* marcasite-type OsP2, -0.8% [010] uniaxial strain: PBE (remark: doubtful) mean electronic relative permittivity 18.23, long-wavelength refractive index (mean over directions) 4.269
* Li8ZrO6 (R-3, No. 148): PBEsol lattice constant a 5.458 Å, lattice constant c 15.42 Å, density 3.040 g/cm³, mean distance to the nearest neighbour 1.929 Å [experimental value: density = 2.99 g/cm³]
* TiMoAlC (P-3m1, No. 164), under 6 GPa pressure: r2SCAN volume 13 Å³ per atom
* ordered Mg0.2Zn0.8S (R3m, No. 160), +3% biaxial strain parallel to (0001): LDA mean electron mass 0.17 electron masses
* CsRbSnI6 (F-43m, No. 216): HSE03 computed band gap 0.5 eV
* beta-TaNO, -1.2% [001] uniaxial strain: PBE energy relative to the unstrained cell 2.071 meV/atom, uniaxial stress, positive in tension -4.838 GPa
* Cd4S2SeTe (Cm), +1.5% uniaxial strain along [010]: HSE06@PBE computed smallest direct gap 1.293 eV
* Pb2ZrSnO6 (R3m): HSE06@PBE computed band gap 4.1 eV
* MnSnBi (Fmmm, No. 69), -0.75% biaxial strain parallel to (010): WC net moment 1.0 μB per atom
* 4H-SiC, P63mc before relaxation: EDIP (force field) energy relative to the R3m structure 0.00 meV/atom
* LuV4Cr3O12 (C2/m): r2SCAN net moment 0.2 μB per atom
* NbWS2Se2 (P-6m2, No. 187), under 0.5 GPa pressure: r2SCAN density of states within about 0.2 eV of the Fermi level 0.432 states/eV per atom